First-principles data

Crystal & Space group & Case & Theory & Remark & Result \\
\hline
orthorhombic Nb$_{2}$MoSiGe & Pmc2$_{1}$ & - & SCAN & doubtful: it includes the strain energy of another functional's geometry & formation energy referenced to the P4/mbm phases of Nb$_{2}$MoSi$_{2}$ and Nb$_{2}$MoGe$_{2}$ 2.730 meV atom⁻¹ \\
Ti2PS2 & R-3m & - & PBEsol+DMFT & - & largest paramagnetic-state d-shell local moment at long times 0.099 Bohr magnetons; max. d-shell μ$_{inst}$ 1.532 Bohr magnetons; quasiparticle mass enhancement 1/Z 1.129 \\
hexagonal ScCr$_{6}$Ge$_{6}$ & P6/mmm & - & DFT (PBEsol) & - & near-Fermi-level density of states (DOS, window half-width ≈ 0.4 eV) 0.792 states/eV per atom \\
In5Ga3N8 & Pm & neutral In vacancy (site 2 of 5), 32-atom cell & r2SCAN+D3(BJ)-ATM & - & net spin magnetic moment per cell 3 Bohr magnetons; maximum local spin moment 0.683 Bohr magnetons \\
monoclinic Y$_{6}$AsSe$_{5}$ & C2/m & Cl$_{\mathrm{Se}}$ (site 2 of 3), substituted fraction x = 1/15 & PET-MAD-S 1.6 (machine-learned potential) & - & substitution energy 1.16 eV \\
MnSn2SbO8 & Cmmm & neutral O vacancy (next to 1 Mn, 1 Sb and 1 Sn), 24-atom cell & PBEsol+DMFT & - & largest paramagnetic-state d-shell local moment at long times 3.905 Bohr magnetons; max. d-shell μ$_{inst}$ 3.980 Bohr magnetons \\
RbKSb₂S₄ & C2 & point defect Sn(Sb) (site 2 of 2), 1 in 8 & DD-r2SCANH & - & calculated ε(lowest unoccupied) − ε(highest occupied) 1.929 eV; net spin magnetic moment per cell 1 Bohr magnetons; maximum local spin moment 0.258 Bohr magnetons \\
trigonal ZrNbCAs & P-3m1 & - & hybrid DFT (HSE06) & - & near-Fermi-level density of states (DOS, window half-width ≈ 0.4 eV) 0.187 states/eV per atom \\
clinopyroxene CaFeGe$_{2}$O$_{6}$ & - & (001)-oriented surface, slab thickness = 10.4 Å & PBEsol+DMFT & - & calculated E$_{g}$ 1.73 eV \\
tetragonal Ni$_{2}$AuCu & I-4m2 & - & DFT (PBEsol) & - & softest optical mode frequency at q = 0 (negative if unstable) 134.2 cm^-1 \\
hexagonal americium trichloride & P6$_{3}$/m & (0001)-oriented surface, slab thickness = 8.2 Å & PBEsol+SOC & doubtful & near-Fermi-level density of states (DOS, window half-width ≈ 0.2 eV) 1.289 states/eV per atom \\
monoclinic BaPb$_{2}$Te$_{3}$ & C2/m & - & DFT (r2SCAN) & - & volume per atom 37.9 A^3/atom \\
orthorhombic Rh$_{3}$Co$_{7}$ & Amm2 & (110)-oriented surface, slab thickness = 7.8 Å & GAM & - & magnetization M 1.61 μB/atom \\
Co4ZnAl5 & P4/mmm & (110) surface, 6.0 Å film & DFT (r2SCAN) & - & work function Φ 4.79 eV \\
RbAgGaF6 & C2 & (100) surface, 11.5 Å film & OFR2 & - & electron affinity χ 6.94 eV \\
tetragonal Cu$_{5}$NiSb$_{2}$ & I4/mmm & - & DFT-LDA & - & near-Fermi-level density of states (DOS, window half-width ≈ 0.4 eV) 0.396 states/eV per atom \\
rhombohedral Mn$_{2}$Co$_{4}$AlGe & R-3m & Mg$_{\mathrm{Mn}}$, substituted fraction x = 1/8 & DFT (r2SCAN) & - & substitution energy 1.39 eV \\
trigonal TaVN & P3m1 & Nb$_{\mathrm{Ta}}$, substituted fraction x = 1/9 & hybrid DFT (HSE06) & - & substitution energy 0.01 eV \\
rhombohedral Ga$_{4}$BAs$_{5}$ & R3m & neutral V$_{\mathrm{B}}$, 40-atom supercell & DFT (r2SCAN) & - & average outward movement of the atoms coordinating the defect site 0.005 Å; maximum atomic displacement in the host lattice 0.573 Å \\
hexagonal SnCo$_{3}$Ge$_{2}$ & P6/mmm & neutral V$_{\mathrm{Ge}}$, 36-atom supercell & SOGGA & - & near-Fermi-level density of states (DOS, window half-width ≈ 0.4 eV) 0.832 states/eV per atom \\
rhombohedral Au$_{2}$AgZn & R-3m & - & DFT (PBEsol) & - & elastic-constant Debye temperature T$_{D}$ 182.0 K \\
rhombohedral Hf$_{2}$TiVN$_{4}$ & R-3m & - & hybrid DFT (HSE06) & - & calculated E$_{g}$ 0.00 eV \\
tetragonal Mg$_{2}$Ni$_{4}$C & I4$_{1}$/amd & (001)-oriented surface, slab thickness = 11.2 Å & BEEF-vdW & doubtful: it includes the strain energy of another functional's geometry & surface energy γ 1.36 J/m² \\
monoclinic Au$_{3}$CuIn & P2$_{1}$/c & (001)-oriented surface, slab thickness = 16.6 Å & hybrid DFT (HSE06) & doubtful & near-Fermi-level density of states (DOS, window half-width ≈ 0.2 eV) 0.226 states/eV per atom \\